## MgAuPtAl (space group F-43m)
r2SCAN meta-GGA results
density ρ: 11.75 g/cm3
nearest-neighbor distance averaged over all atoms: 2.730 Å
lattice constant a: 6.305 Å
average distance from the Au site to its 8 nearest neighbors: 2.730 Å

## SnHfS4 (space group P-3m1, #164), SL with (m, n) = (2, 2)
r2SCAN+D3(BJ) results
density ρ: 5.191 g/cm3
nearest-neighbor distance averaged over all atoms: 2.554 Å
lattice constant a: 3.644 Å
c: 23.67 Å
avg. distance from Hf to its 6 NNs: 2.544 Å
avg. distance from Sn to its 6 NNs: 2.565 Å

## antiperovskite AlLa3C
DFT (PBEsol) results
density ρ: 5.598 g/cm3
nearest-neighbor distance averaged over all atoms: 2.779 Å
lattice constant a: 5.132 Å
average distance from the La site to its 2 nearest neighbors: 2.566 Å

## AlZr2Mg (space group I4/mmm, #139)
r2SCAN meta-GGA results
density ρ: 4.741 g/cm3
nearest-neighbor distance averaged over all atoms: 3.050 Å
lattice constant a: 4.405 Å
c: 8.439 Å
average distance from the Mg site to its 12 nearest neighbors: 3.071 Å